{"compound": "ligand-exchange pathway from PtF6 + TiCl4 to PtClF5 + TiCl3F in the gas phase", "method": "ωB97X-D3(BJ)", "length of the reacting Pt–F bond in the first reactant [Å]": 1.82, "Mayer bond index for the Pt-F bond that reacts in the first reactant": 0.93, "Hirshfeld atomic charge on platinum in reactant 1 [e]": 1.05, "length of the titanium–chlorine bond that reacts in the second reactant [Å]": 2.16, "Mayer bond index for the Ti-Cl bond that reacts in the second reactant": 1.20, "q(Ti) (Hirshfeld, second reactant) [e]": 0.42}
{"compound": "the product complex of the gas-phase protolysis Pt(NH2)F5 + NH3 → Pt(NH2)2F4 + HF", "system": "triplet", "method": "ωB97X-D3(BJ)", "distance between the Pt and F atoms whose bond is broken in the reaction [Å]": 3.26, "Mayer bond order of the Pt–F bond broken in the reaction": 0.00, "distance between the H and N atoms whose bond is broken in the reaction [Å]": 2.71, "Mayer bond order of the H–N bond broken in the reaction": 0.00, "Pt–N distance (bond formed in the reaction) [Å]": 1.94, "Mayer bond order of the new Pt–N bond made by the reaction": 0.93}
{"compound": "the transition state of the gas-phase protolysis PtF6 + HN(CH3)2 → Pt(N(CH3)2)F5 + HF", "system": "triplet path", "method": "ωB97X-D3(BJ)", "r(Pt–F) for the bond being broken [Å]": 2.62, "Mayer bond order of the breaking Pt–F bond": 0.17, "r(H–N) for the bond being broken [Å]": 1.57, "Mayer bond order of the breaking H–N bond": 0.13, "length of the forming Pt–N bond [Å]": 2.72, "MBO of the forming Pt–N bond": 0.17}